Simulation summary

compound; space group; case; functional; remark; result
La2Rh4NiAs3; C222; Ge incorporated on the As sublattice (4-fold site), 1 out of 9; AM05; doubtful: it includes the strain energy of another functional's geometry; substitution energy 0.43 eV
PtBi2; P-3m1; Sb substituting for Bi, 16.7% Sb; WC; -; density of states within about 0.4 eV of the Fermi level 0.554 states/eV per atom
In4Ga3P2As5; R3m; neutral As vacancy (site 4 of 5), 42-atom cell, from the pure elements; r²SCAN+D4; doubtful: it includes the strain energy of another functional's geometry; formation energy 2.60 eV
MnAlSi; I4mm; (1 1 0)-oriented surface, 6.4 Å thick layer; DFT (r2SCAN); -; net magnetic moment 0.71 μB/atom